Simulation summary

BaTaNO$_2$ (P4mm, tetragonal) | DFT-PBEsol | formation enthalpy -2.46 eV per atom
Zn$_5$SSe$_4$ (R3m, rhombohedral) | PET-OMAD-S (machine-learned potential) | formation enthalpy -0.70 eV per atom
Ra$_3$SrCa$_2$Se$_3$Te$_3$ (Cm, monoclinic) | DFT-PBEsol | formation enthalpy -1.78 eV per atom
Sc2PdAu (Fm-3m) | WC | formation enthalpy -0.88 eV per atom
Zr$_3$ScFe$_2$Pd$_2$ (I4mm, tetragonal) | DFT-r2SCAN | formation enthalpy -0.41 eV per atom
SrCa3Ge2O8 (Pm) | DFT-r2SCAN | formation enthalpy -2.62 eV per atom
CdHgSe$_2$ (P4/mmm, tetragonal) | DFT-PBEsol | formation enthalpy -0.29 eV per atom
Hg3SnSeTe3 (P4/mmm) | DFT (LDA) (remark: doubtful: it includes the strain energy of another functional's geometry) | formation enthalpy -0.11 eV per atom
Pb$_2$Ge$_3$C (Cm, monoclinic) | DFT-HSE06 | formation enthalpy 0.62 eV per atom
IrAg2CuAl4 (P3m1) | MS2 (remark: doubtful: it includes the strain energy of another functional's geometry) | formation enthalpy -0.29 eV per atom
In4N3P (Pm) | PET-OMat-S (machine-learned potential) | formation enthalpy 0.07 eV per atom
YZrInGa (P4mm, tetragonal) | DFT-PBEsol | formation enthalpy -0.50 eV per atom
Ag$_4$Sn$_2$S$_2$Te$_3$Se (P1, triclinic) | vdW-DF2 | formation enthalpy -0.21 eV per atom
LuRhAu$_2$ (P4/mmm, tetragonal) | SCAN | formation enthalpy -0.84 eV per atom
PtB (P$\bar{3}$m1, trigonal) | DFT (LDA) (remark: doubtful: it includes the strain energy of another functional's geometry) | formation enthalpy -0.19 eV per atom
LiCuInGaTe$_4$ (I$\bar{4}$, tetragonal) | DFT-PBEsol | formation enthalpy -0.39 eV per atom